Compound  Symmetry  Functional  Result  experimental value
ordered Ga₀.₅Al₂.₅N₂P  P3m1, #156  PET-OMAD-S (machine-learned potential)  GH 65.98 GPa; Hill-averaged Young's modulus 170.6 GPa; C11 218.5 GPa; C12 97.61 GPa; C13 84.44 GPa; C33 268.2 GPa  -
Y₃PdLiAg intermetallic  I4/mmm, #139  MACE-MPA-0 (machine-learned potential)  GH 25.84 GPa; Hill-averaged Young's modulus 66.94 GPa; highest zone-center phonon frequency of the computed cell 281.4 cm^-1; mixing enthalpy with respect to P4/mmm Y₃PdAg₂ and P4/mmm Y₃PdLi₂ -8.300 meV atom⁻¹; Poisson's ratio (Hill) 0.295; polycrystalline longitudinal sound velocity 3.941 km s⁻¹  -
BaAu₂In₂ intermetallic  I4/mmm, #139  PET-OMAD-S (machine-learned potential)  GH 16.22 GPa; Hill-averaged Young's modulus 44.66 GPa; C11 81.32 GPa; C12 38.97 GPa; C13 56.26 GPa; C33 80.61 GPa  -
CaLa₂Ru intermetallic  P4/mmm, #123  PET-OMat-S (machine-learned potential)  GH 9.26 GPa; Hill-averaged Young's modulus 25.36 GPa; C11 66.78 GPa; C12 16.58 GPa; C13 20.57 GPa; C33 44.22 GPa  -
Li2HfP2  P-3m1  HSE06  GH 57.09 GPa; Hill-averaged Young's modulus 135.5 GPa; C11 161.5 GPa; C12 38.87 GPa; C13 33.49 GPa; C33 121.5 GPa  -
SrCO3  R3m  SevenNet-0 (machine-learned potential)  GH 27.30 GPa; Hill-averaged Young's modulus 68.97 GPa; C11 125.4 GPa; C12 39.81 GPa; C13 25.56 GPa; C33 51.12 GPa  SrCO3 (strontianite (aragonite type), Pnma): shear modulus = 32 GPa (single crystal, 298 K, aggregate from single-crystal stiffnesses, Brillouin spectroscopy)
AlIn₂P₂As  I4̄m2, #119  PET-OMat-S (machine-learned potential)  GH 32.77 GPa; Hill-averaged Young's modulus 83.58 GPa; C11 113.3 GPa; C12 26.86 GPa; C13 47.34 GPa; C33 88.49 GPa  -
copper indium scandium oxide (Cu₂InScO₄)  C2/m, #12  r²SCAN  GH 41.29 GPa; Hill-averaged Young's modulus 113.0 GPa; Poisson's ratio (Hill) 0.368; polycrystalline longitudinal sound velocity 6.021 km s⁻¹; polycrystalline transverse sound velocity 2.749 km s⁻¹  -
ordered Hg₀.₇₅Zn₀.₂₅Se₀.₅Te₀.₅  Amm2, #38  PET-OMAD-S (machine-learned potential)  GH 14.27 GPa; Hill-averaged Young's modulus 38.85 GPa; Poisson's ratio (Hill) 0.361; polycrystalline longitudinal sound velocity 2.960 km s⁻¹; polycrystalline transverse sound velocity 1.380 km s⁻¹; Debye temperature (elastic) 149.0 K  -
ordered As₂Se₁.₅Te₁.₅  Cm, #8  PET-OMat-S+D3(BJ) (machine-learned potential)  GH 23.27 GPa; Hill-averaged Young's modulus 58.81 GPa; Poisson's ratio (Hill) 0.264; polycrystalline longitudinal sound velocity 3.449 km s⁻¹; polycrystalline transverse sound velocity 1.954 km s⁻¹; Debye temperature (elastic) 221.1 K  -
strontium orthosilicate (Sr₂SiO₄)  I4/mmm, #139  rigid-ion Morse (force field)  GH 54.20 GPa; Hill-averaged Young's modulus 143.0 GPa; C11 161.9 GPa; C12 103.3 GPa; C13 116.2 GPa; C33 210.7 GPa  -
Cs2MgBrClI2  Immm  LDA  GH 6.67 GPa; Hill-averaged Young's modulus 18.11 GPa; Poisson's ratio (Hill) 0.357; polycrystalline longitudinal sound velocity 2.595 km s⁻¹; polycrystalline transverse sound velocity 1.223 km s⁻¹  -
rubidium cadmium tin telluride (Rb₂Cd₂SnTe₄)  C2/m, #12  PET-MAD-S 1.6 (machine-learned potential)  GH 10.97 GPa; Hill-averaged Young's modulus 27.62 GPa; Poisson's ratio (Hill) 0.259; polycrystalline longitudinal sound velocity 2.556 km s⁻¹; polycrystalline transverse sound velocity 1.458 km s⁻¹; Debye temperature (elastic) 145.3 K  -
BaSrCu2As2  P-3m1  HSE06  GH 41.37 GPa; Hill-averaged Young's modulus 99.89 GPa; C11 130.3 GPa; C12 29.86 GPa; C13 27.80 GPa; C33 88.69 GPa  -
ZrHf₂CN₂  I4/mmm, #139  PET-OMAD-S (machine-learned potential)  GH 160.6 GPa; Hill-averaged Young's modulus 395.1 GPa; C11 447.9 GPa; C12 192.4 GPa; C13 97.63 GPa; C33 526.1 GPa  -
Zr3Pt2LiZn3  P-62m  PET-OMAD-S (machine-learned potential)  GH 50.86 GPa; Hill-averaged Young's modulus 133.1 GPa; C11 171.0 GPa; C12 86.72 GPa; C13 93.20 GPa; C33 154.0 GPa  -
barium niobium tin oxide (Ba₂NbSnO₆)  P4/mmm, #123  MACE-MPA-0 (machine-learned potential)  GH 74.51 GPa; Hill-averaged Young's modulus 181.9 GPa; C11 221.6 GPa; C12 58.55 GPa; C13 52.45 GPa; C33 207.1 GPa  -
FeNi2MgN  P4/mmm  SevenNet-l3i5 (machine-learned potential)  GH 52.38 GPa; Hill-averaged Young's modulus 140.2 GPa; C11 201.9 GPa; C12 80.34 GPa; C13 104.5 GPa; C33 391.3 GPa  -
Hg2Zn2Se3Te  R3m  Stillinger-Weber (force field)  GH 23.79 GPa; Hill-averaged Young's modulus 63.10 GPa; C11 95.05 GPa; C12 45.37 GPa; C13 41.20 GPa; C33 98.73 GPa  -
Mg₂PtAg intermetallic  P4/mmm, #123  SevenNet-l3i5 (machine-learned potential)  GH 17.79 GPa; Hill-averaged Young's modulus 50.26 GPa; C11 136.7 GPa; C12 70.36 GPa; C13 86.36 GPa; C33 107.7 GPa  -
strontium scandium oxide (Sr₂Sc₂O₅)  P4/mmm, #123  rigid-ion Morse (force field)  GH 48.79 GPa; Hill-averaged Young's modulus 128.8 GPa; C11 219.9 GPa; C12 159.4 GPa; C13 50.74 GPa; C33 164.8 GPa  -
NbV₃C₂N₂  Pmm2, #25  PET-OMat-S (machine-learned potential)  GH 192.6 GPa; Hill-averaged Young's modulus 479.5 GPa; Poisson's ratio (Hill) 0.244; polycrystalline longitudinal sound velocity 9.382 km s⁻¹; polycrystalline transverse sound velocity 5.456 km s⁻¹; Debye temperature (elastic) 849.4 K  -
barium strontium zirconium oxide (Ba₂Sr₄ZrO₈)  I4/mmm, #139  SevenNet-0 (machine-learned potential)  GH 42.12 GPa; Hill-averaged Young's modulus 108.1 GPa; highest zone-center phonon frequency of the computed cell 542.8 cm^-1; mixing enthalpy with respect to Fm3̄m Sr₆ZrO₈ and Fm3̄m Ba₆ZrO₈ 37.74 meV atom⁻¹; Poisson's ratio (Hill) 0.283; polycrystalline longitudinal sound velocity 5.340 km s⁻¹  -
ordered CuGaTe₀.₅Se₁.₅  C2, #5  PBEsol  GH 29.30 GPa; Hill-averaged Young's modulus 76.60 GPa; highest zone-center phonon frequency of the computed cell 237.7 cm^-1; mixing enthalpy with respect to I4̄2d CuGaSe₂ and I4̄2d CuGaTe₂ 11.95 meV atom⁻¹; Poisson's ratio (Hill) 0.307; polycrystalline longitudinal sound velocity 4.281 km s⁻¹  -